Computed values

r2SCAN meta-GGA gives Y2Cd3In3 [Pmmm, orthorhombic] a surface energy of the lowest termination of the easiest face of 0.80 J/m² and a work function of the lowest termination of the easiest face of 3.68 eV.

r2SCAN meta-GGA predicts that Fe7Co4Ga [P4/mmm, tetragonal] has a surface energy of the lowest termination of the easiest face of 1.50 J/m².

r2SCAN meta-GGA gives Nb4GaSnC2 [P-6m2, hexagonal] a surface energy of the lowest termination of the easiest face of 0.67 J/m² and a work function of the lowest termination of the easiest face of 5.04 eV.

r2SCAN meta-GGA gives Ca2Mg2NiAs3 [P63/mmc] a surface energy of the lowest termination of the easiest face of 0.71 J/m² and a work function of the lowest termination of the easiest face of 3.16 eV.